According to PBEsol on HSE06 geometries, Zn on Ga's site next to Zn on Ga's site in beta-Ga2O3 [C2/m] (charge -1, spin 1/2, on the Ga site with 4 O at a mean 1.84 Å and the Ga site with 4 O at a mean 1.84 Å, about Cs symmetry, nucleus: Zn with 4 O at 1.89 to 1.99 Å, part of the defect, 1.99 Å from the atom with the most spin, mean of 2 alike) has a C_Q(⁶⁷Zn) of 17.7 MHz and a net spin within the atom's Voronoi cell of 0.020 electrons.
At the HSE level, the Zn-C pair (Zn_Al–C_N) in wurtzite aluminum nitride [P6_3mc, no. 186] (charge -1, spin 1/2, about C3v symmetry, nucleus: Zn with 3 N at 2.00 Å and 1 C at 2.12 Å, part of the defect, 2.12 Å from the atom with the most spin) shows a C_Q(⁶⁷Zn) of 30.3 MHz, a quadrupolar asymmetry parameter η_Q of 0.00, a net spin within the atom's Voronoi cell of 0.107 electrons, a s-projected spin magnetization within the atom's PAW sphere of 0.005 electrons, a PAW-sphere p spin population of the atom of 0.059 electrons and a d-orbital spin population in the atom's PAW sphere of 0.031 electrons.
According to HSE, the Li-Cu pair (Li_Zn–Cu_Zn) in wurtzite zinc oxide [P6_3mc, no. 186] (charge 0, spin 1, about Cs symmetry, nucleus: Zn with 4 O at 1.95 to 2.04 Å, 3.23 Å from the atom with the most spin, mean of 2 alike) has a C_Q(⁶⁷Zn) of 12.1 MHz, a quadrupolar asymmetry parameter η_Q of 0.31, a net spin within the atom's Voronoi cell of 0.004 electrons, a s-projected spin magnetization within the atom's PAW sphere of -0.002 electrons and a d-orbital spin population in the atom's PAW sphere of 0.007 electrons.
According to DD-PBE0 on HSE06 geometries, Al on In's site next to Zn on In's site in bixbyite In2O3 [Ia-3] (charge 0, spin 1/2, on the In site with 6 O at a mean 2.18 Å and the In site with 6 O at a mean 2.19 Å, about C1 symmetry, nucleus: Zn with 4 O at 2.01 to 2.14 Å, part of the defect, 2.65 Å from the atom with the most spin) (remark: a lower, rearranged state exists) has a C_Q(⁶⁷Zn) of -19.5 MHz and a net spin within the atom's Voronoi cell of -0.001 electrons.